Calculated properties

## ordered Ag2Te0.5Se0.5 (P4mm, No. 99)
vdW-DF3-opt1 results
energy of formation: 0.03 eV per atom

## NiPt2 (I4/mmm)
r2SCAN meta-GGA results
energy of formation: -0.12 eV per atom

## Ge2BiInTe5 (Cm)
r2SCAN meta-GGA results
energy of formation: -0.14 eV per atom

## Ba2 F6 Sr1 (Immm, No. 71)
r2SCAN meta-GGA results
energy of formation: -4.19 eV per atom